We ran HSE06 on the (V_In–H_i) defect complex in bixbyite indium sesquioxide and found that its spin magnetic moment in the -2 charge state is 0 Bohr magnetons.

We ran HSE06 on N on O's site next to Zr on La's site in hexagonal La2O3 (P-3m1) and found that its spin magnetic moment in the +3 charge state is 1 Bohr magnetons, its spin magnetic moment in the 0 charge state is 0 Bohr magnetons and its spin magnetic moment in the -2 charge state is 0 Bohr magnetons.

When the (C_O–C_O) defect complex in low quartz (silicon dioxide) is calculated with HSE06 (remark: C_O–C_O(-2) has rearranged away from the named sites), the spin magnetic moment in the -2 charge state is 0 Bohr magnetons.

We ran HSE06 on the (C_O–Ga_Zr) defect complex in monoclinic zirconium oxide (P2_1/c) (remark: the host may rearrange around C_O–Ga_Zr(+5); C_O–Ga_Zr(+5) may not be converged) and found that its spin magnetic moment in the +5 charge state is 0 Bohr magnetons.

When La on Hf's site next to Ti on Hf's site in HfZrO4 (Pc) (an ordered alloy) is calculated with HSE06 (remark: the host may rearrange around La_Hf–Ti_Hf(+2)), the spin magnetic moment in the +2 charge state is 3 Bohr magnetons.

When the (In_Si–Te_Si) defect complex in Si (elemental silicon) is calculated with HSE06, the spin magnetic moment in the +1 charge state is 0 Bohr magnetons and the spin magnetic moment in the 0 charge state is 1 Bohr magnetons.

We ran HSE06 on the (V_Zn–H_i) defect complex in zinc-blende ZnS and found that its spin magnetic moment in the -1 charge state is 0 Bohr magnetons.

When C on Ga's site next to Li on Ga's site in wurtzite GaN (P63mc) is calculated with HSE06, the spin magnetic moment in the +1 charge state is 2 Bohr magnetons, the spin magnetic moment in the 0 charge state is 1 Bohr magnetons and the spin magnetic moment in the -1 charge state is 0 Bohr magnetons.

When the (Si_As–Sn_Ga) defect complex in GaAs (gallium(III) arsenide) is calculated with HSE06, the spin magnetic moment in the 0 charge state is 0 Bohr magnetons.

When Mg on Zn's site next to interstitial Zn in wurtzite ZnO (P63mc) is calculated with HSE06 (remark: Mg_Zn–Zn_i(+2) has rearranged away from the named sites), the spin magnetic moment in the +2 charge state is 0 Bohr magnetons.

When the (Hf_Al–N_O) defect complex in rhombohedral perovskite lanthanum aluminum oxide is calculated with HSE06 (remark: Hf_Al–N_O(+4) has rearranged away from the named sites; Hf_Al–N_O(+4) may not be converged), the spin magnetic moment in the +4 charge state is 0 Bohr magnetons.

We ran HSE06 on the (Zn_Cu–V_Cu) defect complex in Cu2O (dicopper oxide) (Pn-3m) and found that its spin magnetic moment in the 0 charge state is 0 Bohr magnetons.

We ran HSE06 on the (Hf_In–V_Ga) defect complex in InGaZnO4 (indium gallium zinc oxide) (P2/m) (modeled as an ordered alloy) (remark: the host may rearrange around Hf_In–v_Ga(+1); Hf_In–v_Ga can rearrange into a lower defect) and found that its spin magnetic moment in the +1 charge state is 1 Bohr magnetons.

We ran HSE06 on the (Be_Si–Ti_Si) defect complex in 4H-carborundum (remark: another spin is within 0.1 eV) and found that its spin magnetic moment in the 0 charge state is 2 Bohr magnetons.

We ran HSE06 on F on O's site in alpha-SnO (P4/nmm) and found that its spin magnetic moment in the +1 charge state is 0 Bohr magnetons.

We ran HSE06 on a vacancy of Hf next to a vacancy of O in monoclinic HfO2 (P21/c) (remark: the host may rearrange around v_Hf–v_O(+2); a lower state of v_Hf–v_O(+2) may be missing) and found that its spin magnetic moment in the +2 charge state is 2 Bohr magnetons.

We ran HSE06 on Al on Sn's site next to a vacancy of O in rutile SnO2 (P42/mnm) and found that its spin magnetic moment in the +2 charge state is 1 Bohr magnetons and its spin magnetic moment in the +1 charge state is 0 Bohr magnetons.

We ran HSE06 on C on Ge's site next to C on Ge's site in diamond-cubic Ge (Fd-3m) and found that its spin magnetic moment in the 0 charge state is 0 Bohr magnetons, its spin magnetic moment in the -1 charge state is 1 Bohr magnetons and its spin magnetic moment in the -3 charge state is 1 Bohr magnetons.

We ran HSE06 on Y on Zr's site next to Y on Zr's site in ZrSiO4 (I41/amd) and found that its spin magnetic moment in the -1 charge state is 1 Bohr magnetons and its spin magnetic moment in the -2 charge state is 0 Bohr magnetons.

When the (As_Si–V_Si) defect complex in zinc-blende SiGe (F-43m) (modeled as an ordered alloy) is calculated with HSE06 (remark: As_Si–v_Si(-2) can rearrange into a lower defect), the spin magnetic moment in the -2 charge state is 1 Bohr magnetons.

When the (N_O–V_O) defect complex in monoclinic gallia is calculated with HSE06, the spin magnetic moment in the +3 charge state is 0 Bohr magnetons, the spin magnetic moment in the +2 charge state is 1 Bohr magnetons, the spin magnetic moment in the +1 charge state is 0 Bohr magnetons and the spin magnetic moment in the -1 charge state is 0 Bohr magnetons.

When Cl on O's site in cubic Y2O3 (Ia-3) is calculated with HSE06, the spin magnetic moment in the +1 charge state is 0 Bohr magnetons, the spin magnetic moment in the 0 charge state is 1 Bohr magnetons and the spin magnetic moment in the -1 charge state is 2 Bohr magnetons.

When the point defect F_O in bixbyite scandium(III) oxide is calculated with HSE06, the spin magnetic moment in the +1 charge state is 0 Bohr magnetons, the spin magnetic moment in the 0 charge state is 1 Bohr magnetons and the spin magnetic moment in the -1 charge state is 0 Bohr magnetons.

We ran HSE06 on the (O_F–V_Ca) defect complex in fluorite calcium difluoride (remark: O_F–v_Ca can rearrange into a lower defect) and found that its spin magnetic moment in the +2 charge state is 1 Bohr magnetons and its spin magnetic moment in the -2 charge state is 1 Bohr magnetons.

When Y on Ge's site next to a vacancy of O in α-quartz GeO2 (P3121) is calculated with HSE06, the spin magnetic moment in the +1 charge state is 0 Bohr magnetons.

When the (Ti_Mg–H_i) defect complex in MgO (magnesia) is calculated with HSE06, the spin magnetic moment in the +3 charge state is 0 Bohr magnetons, the spin magnetic moment in the +2 charge state is 1 Bohr magnetons, the spin magnetic moment in the +1 charge state is 0 Bohr magnetons, the spin magnetic moment in the 0 charge state is 1 Bohr magnetons and the spin magnetic moment in the -1 charge state is 2 Bohr magnetons.

We ran HSE06 on the (Ge_Al–V_Al) defect complex in AlN (aluminium nitride) (remark: another spin is within 0.1 eV) and found that its spin magnetic moment in the +2 charge state is 0 Bohr magnetons and its spin magnetic moment in the +1 charge state is 3 Bohr magnetons.

We ran HSE06 on the (C_Al–V_O) defect complex in sapphire (aluminium oxide) (remark: C_Al–v_O can rearrange into a lower defect) and found that its spin magnetic moment in the +1 charge state is 0 Bohr magnetons.

When the (Be_Al–V_Al) defect complex in AlAs (aluminium arsenide) is calculated with HSE06 (remark: the host may rearrange around Be_Al–v_Al(0); Be_Al–v_Al can rearrange into a lower defect), the spin magnetic moment in the 0 charge state is 0 Bohr magnetons.

We ran HSE06 on the (Al_Si–V_N) defect complex in sinoite (disilicon dinitride oxide) (remark: Al_Si–v_N(+2) can rearrange into a lower defect; Al_Si–v_N can rearrange into a lower defect) and found that its spin magnetic moment in the +2 charge state is 0 Bohr magnetons.

We ran HSE06 on the (Al_Ti–Y_Ti) defect complex in anatase (titania) (remark: the host may rearrange around Al_Ti–Y_Ti(+1); a lower state of Al_Ti–Y_Ti(+1) may be missing) and found that its spin magnetic moment in the +1 charge state is 1 Bohr magnetons.

We ran HSE06 on the (S_P–H_i) defect complex in InP (indium(III) phosphide) and found that its spin magnetic moment in the +2 charge state is 0 Bohr magnetons and its spin magnetic moment in the 0 charge state is 0 Bohr magnetons.